DFT (r2SCAN) run on Y₃Co₂B₂N₃ (I4/mmm) finished: mass density = 6.25 g/cm³, energy relative to competing phases = -3 meV/atom, cohesive energy = 6.16 eV per atom, density of states at the Fermi level = 0.21 per eV per atom
DFT (r2SCAN) run on Sr2Ca7N6 (Cm) finished: mass density = 3.31 g/cm³, energy relative to competing phases = 37 meV/atom, cohesive energy = 3.99 eV per atom
DFT (r2SCAN) run on lead hafnium oxide Pb₂Hf₃O₈ (C2/m) finished: mass density = 8.67 g/cm³, energy relative to competing phases = 81 meV/atom, cohesive energy = 6.58 eV per atom
DFT (r2SCAN) run on Y₂MgCu₂ intermetallic (P4/mbm) finished: mass density = 5.07 g/cm³, cohesive energy = 3.78 eV per atom, density of states at the Fermi level = 1.072 per eV per atom
DFT (r2SCAN) run on Y5Th2Ir6 (I4/mmm) finished: mass density = 12.03 g/cm³, cohesive energy = 6.57 eV per atom, density of states at the Fermi level = 0.605 per eV per atom
DFT (r2SCAN) run on Tm₂V₆₁C₆₀H₃ (C2/m) finished: mass density = 6.06 g/cm³, density of states at the Fermi level = 0.495 per eV per atom
DFT (r2SCAN) run on GeSi7 (R-3m) finished: mass density = 2.73 g/cm³, energy relative to competing phases = 5 meV/atom, cohesive energy = 4.56 eV per atom
DFT (r2SCAN) run on WRe2N (P-6m2) finished: mass density = 18.84 g/cm³, energy relative to competing phases = 266 meV/atom, cohesive energy = 6.94 eV per atom, density of states at the Fermi level = 0.55 per eV per atom